Within rev-vdW-DF2//r2SCAN+rVV10, the reaction Ge (adatom) + Si (top layer) → Ge (top layer) + Si (adatom) (incorporation of an adatom) on clean Si(001)-(2×1) surface, εxx = εyy = −1.5% (2.29 nm² supercell) (remark: not checked against measurements) is found to have an incorporation energy (negative if favorable) of 0.05 eV.
Within r2SCAN+rVV10, the reaction As (adatom) + Si (top layer) → As (top layer) + Si (adatom) (incorporation of an adatom) on clean Si(001)-(2×1) surface, εxx = εyy = −3.0% (2.22 nm² supercell) (remark: not checked against measurements) is found to have an incorporation energy (negative if favorable) of -0.47 eV.
Within rev-vdW-DF2//r2SCAN+rVV10, the reaction Si (adatom) + In (top layer) → Si (top layer) + In (adatom) (incorporation of an adatom) on clean (10-10)-oriented InN surface (1.61 nm² supercell) (remark: not checked against measurements; its electronic state is in doubt) is found to have an incorporation energy (negative if favorable) of -2.92 eV.
The reaction Sn (adatom) + Si (top layer) → Sn (top layer) + Si (adatom) (incorporation of an adatom) on clean Si(001)-(2×1) surface, εxx = εyy = −3.0% (2.22 nm² supercell) was studied in rev-vdW-DF2//r2SCAN+rVV10 (remark: not checked against measurements), where its incorporation energy (negative if favorable) equals 0.28 eV.